crystal	system	functional	result
gaseous GaI2	name: gallium diiodide	ωB97X-D3(BJ)	center-to-ligand Ga-I separation 2.490 Å; I-Ga-I bond angle 120 °
exchange reaction Ga(CH<sub>3</sub>)<sub>3</sub>(g) + AlI<sub>3</sub>(g) → Ga(CH<sub>3</sub>)<sub>2</sub>I(g) + Al(CH<sub>3</sub>)I<sub>2</sub>(g)	-	ωB97X-D3(BJ)	new Ga–I bond length in the first product 2.49 Å; Mayer's bond order for the new gallium-iodine bond in the first-listed product 1.03; Hirshfeld partial charge on the Ga atom of the first product 0.47 e; r(Al–C) for the bond formed in the second product 1.93 Å; Mayer bond order (MBO) of the newly formed Al–C bond in the second product 1.14; Hirshfeld charge on Al in the second product 0.44 e